## trigonal W3SnS4Te4 (P3m1)
LDA results
remark: doubtful: it includes the strain energy of another functional's geometry
enthalpy of formation: -0.41 eV atom⁻¹

## hexagonal TaTiN2 (P-6m2)
PET-OMAD-S (machine-learned potential) results
enthalpy of formation: -1.54 eV atom⁻¹

## orthorhombic Sc3BAl2N6 (Amm2)
LDA results
remark: doubtful: it includes the strain energy of another functional's geometry
enthalpy of formation: -1.40 eV atom⁻¹

## rhombohedral AgCu3Co2Sn2 (R3m)
MACE-MPA-0 (machine-learned potential) results
enthalpy of formation: 0.19 eV atom⁻¹

## monoclinic In3AlN3As (Pm)
PET-OMat-S (machine-learned potential) results
enthalpy of formation: -0.10 eV atom⁻¹

## SnSiO4 (Pmma)
MACE-MPA-0 (machine-learned potential) results
enthalpy of formation: -2.11 eV atom⁻¹

## trigonal LiTi3Se6 (P-3m1)
SevenNet-l3i5 (machine-learned potential) results
remark: doubtful: it includes the strain energy of another functional's geometry
enthalpy of formation: -1.17 eV atom⁻¹

## AuCu2Br3 (P3m1)
PBE results
remark: doubtful: it includes the strain energy of another functional's geometry
enthalpy of formation: -0.16 eV atom⁻¹

## tetragonal Ba3HfSn2O9 (P4/mmm)
PBE results
enthalpy of formation: -2.61 eV atom⁻¹

## cubic CuGa5Se8 (F-43m)
TPSS results
remark: doubtful: it includes the strain energy of another functional's geometry
enthalpy of formation: -0.46 eV atom⁻¹

## orthorhombic Hf3Si3As8 (Imm2)
PW91 results
remark: doubtful: it includes the strain energy of another functional's geometry
enthalpy of formation: -0.19 eV atom⁻¹

## hexagonal Cd3BiPAs2 (P-6m2)
revTPSS results
remark: doubtful: it includes the strain energy of another functional's geometry
enthalpy of formation: 0.18 eV atom⁻¹

## rhombohedral ordered CdS0.2Se0.4Te0.4 (R3m)
PET-OMat-S (machine-learned potential) results
enthalpy of formation: -0.39 eV atom⁻¹

## Hf2ZrS6 (Immm)
PBE results
enthalpy of formation: -1.24 eV atom⁻¹

## Na2KSe3 (Amm2)
PBE results
enthalpy of formation: -0.84 eV atom⁻¹

## orthorhombic NaCuH2S2 (Pccm)
PBE+D3(BJ) results
remark: doubtful: it relaxed to a cell whose proportions differ from the given one's by over 8%
enthalpy of formation: -0.42 eV atom⁻¹